Task: estimate the DFT-r2SCAN result for the CaCuGa4(150) surface (space group Cmcm, #63).
Answer: E_surf 0.9 J/m²

Q: What does DFT-r2SCAN give for the Cd4MgO5(10-10) surface (space group P3m1, #156)?
A: The E_surf is 0.9 J/m².

Q: What does DFT-r2SCAN give for the GeO6Te2(010) surface (space group P21/c, #14)?
A: The E_surf is 0.8 J/m².

Q: What does DFT-r2SCAN give for the (11-20) facet of tricalcium uranate (Ca3UO6) (space group R-3, #148) (terminated at a different atomic plane)?
A: The E_surf is 1.1 J/m².

Task: estimate the DFT-r2SCAN result for the Co(C6H6O2N4S)2(NO3)2(101) surface (space group P-1, #2).
Answer: E_surf 0.1 J/m²

Q: What does DFT-PBEsol give for the Sb3Sn3Ti10(10-12) surface (space group P-62m, #189)?
A: The E_surf is 1.4 J/m².

Q: What does DFT-r2SCAN give for the BiK2Sn(001) surface (space group P21/m, #11)?
A: The E_surf is 0.3 J/m².

Task: estimate the r²SCAN+rVV10 result for the Fe4HfTa(10-10) surface (space group P-3m1, #164).
Answer: E_surf 3.0 J/m²

Q: What does DFT-r2SCAN give for the (0001) surface of KVTeO6 (space group P-31c)?
A: The E_surf is 0.3 J/m².

Task: estimate the r²SCAN+U result for the (110) surface of CeNiTeO6 (space group P42nm).
Answer: E_surf 1.0 J/m²

Task: estimate the DFT-r2SCAN result for the GeS3Tl2(100) surface (space group P-1, #2).
Answer: E_surf 0.1 J/m²

Q: What does DFT-r2SCAN give for the Ga8Ho3Rh3(001) surface (space group Immm, #71)?
A: The E_surf is 1.2 J/m².